DFT results

Compound; Space group; System; Method; Computed E_g (direct) [eV]
K2ZnSnSeTe3; No. 8; -; HISS; 1.131
TiW2O8; No. 164; constrained to the HfW2O8 lattice; N12; 2.406